DFT results

According to RPBE//r2SCAN+rVV10, the etch step F2(g) → F (on a further Si and a further Si) + F (on the site's own Si), with the surface's Si-Si parted (the first reaction of F2 near the Si-Si back bond of (*Si)2SiF2; once the site has reacted with 1 F2) on (2×1)-reconstructed Si(100) carrying one F on every dimer atom (simulation cell with a 1.18 nm² cross-section parallel to the surface) (remark: not checked against measurements) has an adsorption energy before reaction (negative if bound) of 0.16 eV and a reaction energy (from the separated reactants to the product) of -4.98 eV.
At the r2SCAN+rVV10 level, the reaction O-Zr(NMe2)3* + NH3 → O-Zr(NH2)(NMe2)2* + HNMe2 (co-reactant's ligand exchange; following O-H* + Zr(NMe2)4 → O-Zr(NMe2)3* + HNMe2; the grafted Zr is bonded to one O and one OH of the surface) on α-cristobalite SiO2(101) with 4.9 single silanols per nm² (1.63 nm² cell) (remark: not checked against measurements) shows an adsorption energy before reaction (negative if bound) of -0.76 eV and a reaction energy (from the separated reactants to the separated products, at the best site found) of -0.03 eV.
At the r2SCAN+rVV10 level, the reaction BH3(g) → BH2* + H* (dissociative adsorption) at the two atoms of one dimer (bare Ge and bare Ge) on biaxially strained (+1.5%) clean Ge(001)-(2×1) (cell cross-section 2.64 nm² parallel to the surface) (remark: not checked against measurements) shows an adsorption energy before reaction (negative if bound) of -1.50 eV.
At the r2SCAN+rVV10 level, the reaction SiH2Cl2(g) → SiHCl2* + H* (dissociative adsorption; SiHCl2 goes to the P atom and H to the Si atom) at the two atoms of one dimer (bare Si and bare P) on clean Si(001)-2×1 (2.36 nm² cell) (remark: not checked against measurements) shows an adsorption energy before reaction (negative if bound) of -0.46 eV and a reaction energy (from the separated reactants to the product) of -1.53 eV.
At the HSE06-D3(BJ)//r2SCAN+rVV10 level, the etch step CH3F(g) → CH3 (on 1 O) + F (on 1 Hf) (CH3F breaking its C-F bond) on amorphous HfO2 at zero adsorbate coverage (simulation cell with a 1.19 nm² cross-section parallel to the surface) (remark: not checked against measurements; one patch of a glass that a learned potential made) shows an adsorption energy before reaction (negative if bound) of -0.96 eV and a reaction energy (from the separated reactants to the product) of -1.90 eV.
According to rev-vdW-DF2//r2SCAN+rVV10, the reaction SiH3(g) + H* → SiH4(g) (abstraction by a radical) at a surface C atom on H-covered 4H-SiC(000-1) (0.98 nm² cell) (remark: not checked against measurements) has an adsorption energy before reaction (negative if bound) of -0.20 eV, a reaction energy (from the separated reactants to the separated products) of 0.41 eV, a reaction energy (from the separated reactants to the adsorbed products, before desorption) of 0.24 eV and a desorption energy of the gaseous product of 0.17 eV.
At the r2SCAN+rVV10 level, the reaction AsH3(g) → AsH2* + H* (dissociative adsorption) at the two atoms of one dimer (bare Si and bare Si) on clean Si0.5Ge0.5(001) 2x1 (cell cross-section 2.46 nm² parallel to the surface) (remark: not checked against measurements; one random arrangement of the alloy) shows an adsorption energy before reaction (negative if bound) of -1.08 eV and a reaction energy (from the separated reactants to the product) of -2.46 eV.
At the HSE06-D3(BJ)//r2SCAN+rVV10 with a CCSD(T) cluster correction level, the etch step (*N)2(*NH)TiF + H2O(g) → (*N)2TiF(OH)···*NH2 (H2O adding across the Ti-N back bond (to *NH); Ti in place of the reacting Si atom) on (0001) surface of β-Si3N4 terminated by NH2 (6.0 nm⁻²) and NH (6.0 nm⁻²) (computational cell spanning 1.50 nm² in the surface plane) (remark: not checked against measurements) shows an adsorption energy before reaction (negative if bound) of -0.52 eV and a reaction energy (from the separated reactants to the product) of -0.39 eV.